amorphous SiO2 after drying, with 1.4 free OH/nm² and exposed, strained Si centers, O atom (bonded to C and Hf, and to Si of the surface) of intact adsorbed Hf(MeCp)2Me(OMe), surface concentration Γ = 0.69 nm⁻² / r2SCAN+rVV10 (remark: one small patch, and a learned potential made the glass; the surface is metastable, as it has a lower form) / internuclear distance of the oxygen-carbon bond: 1.45 Å / internuclear distance of the oxygen-hafnium bond: 2.27 Å / distance from adsorbate O to the bonded surface Si atom: 1.70 Å / z − z(top heavy atom of the adsorbate-free surface): 0.6 Å
bare Ru(0001) slab, O atom (bonded to C and Si, and to Ru of the surface) of intact adsorbed SiMe3(OEt), surface concentration Γ = 0.99 nm⁻² / r2SCAN+rVV10 (remark: at best metastable, as a reacted form is lower) / internuclear distance of the oxygen-carbon bond: 1.44 Å / internuclear distance of the oxygen-silicon bond: 1.69 Å / distance from adsorbate O to the bonded surface Ru atom: 2.36 Å / z − z(top heavy atom of the adsorbate-free surface): 2.4 Å